DFT (PBE) run on LaSb2As3 [P-6m2, no. 187], +0.75% isotropic strain within the (10-10) plane finished: energy relative to the unstrained cell = 0.895 meV/atom, mean in-plane stress, positive in tension = 0.750 GPa
DFT (PBEsol) run on CoB [Cmcm, no. 63], under uniaxial strain of +1.2% in the [100] direction (remark: doubtful: it includes the strain energy of another functional's geometry) finished: energy relative to the unstrained cell = 3.527 meV/atom
PET-MAD-S 1.6 (machine-learned potential) run on Sn2SiGeO8 [Immm, no. 71], -0.75% isotropic strain within the (001) plane finished: energy relative to the unstrained cell = 2.699 meV/atom, mean in-plane stress, positive in tension = -5.636 GPa
PET-MAD-S 1.6 (machine-learned potential) run on 4H-ZnS [P6_3mc, no. 186], -1.6% isotropic strain within the (0001) plane finished: energy relative to the unstrained cell = 4.896 meV/atom, mean in-plane stress, positive in tension = -2.552 GPa
r2SCAN meta-GGA run on ordered W0.875Mo0.125 [P-4m2, no. 115], under uniaxial strain of +2% in the [110] direction finished: energy relative to the unstrained cell = 6.165 meV/atom, uniaxial stress, positive in tension = 5.916 GPa
PET-MAD-S 1.6 (machine-learned potential) run on AuCu3-type ScIn3 [Pm-3m], -2% biaxial strain in the (001) plane finished: energy relative to the unstrained cell = 5.105 meV/atom, mean in-plane stress, positive in tension = -1.886 GPa
PET-OMat-S (machine-learned potential) run on HfZrO4 [P-4m2], +0.75% biaxial strain in the (001) plane finished: energy relative to the unstrained cell = 2.186 meV/atom, mean in-plane stress, positive in tension = 4.053 GPa
PET-MAD-S 1.6 (machine-learned potential) run on ZrHfSiGe [Pm, no. 6], +2% isotropic strain within the (001) plane finished: energy relative to the unstrained cell = 9.314 meV/atom, mean in-plane stress, positive in tension = 4.101 GPa
MACE-MPA-0 (machine-learned potential) run on NaLiCu2Se2 [P4mm], -3% uniaxial strain along [001] finished: energy relative to the unstrained cell = 0.905 meV/atom, uniaxial stress, positive in tension = -0.405 GPa
SevenNet-0 (machine-learned potential) run on fcc Al, -2.4% isotropic strain within the (110) plane finished: energy relative to the unstrained cell = 6.153 meV/atom, mean in-plane stress, positive in tension = -2.488 GPa
MEAM (force field) run on Pt [Fm-3m], -1.5% biaxial strain in the (001) plane, other dimensions held finished: energy relative to the unstrained cell = 13.71 meV/atom, mean in-plane stress, positive in tension = -10.19 GPa
PET-MAD-S 1.6 (machine-learned potential) run on Ti2PbSrO6 [P4/mmm, no. 123], under uniaxial strain of -2% in the [001] direction finished: energy relative to the unstrained cell = 4.297 meV/atom, uniaxial stress, positive in tension = -5.834 GPa